Computed values

Compound & Space group & System & Theory & Valence band maximum below the vacuum level [eV] \\
\hline
anti-CdCl2-type Cs2O & R-3m & (11-20) surface, 12.4 Å film & PBE0@PBE & 3.6 \\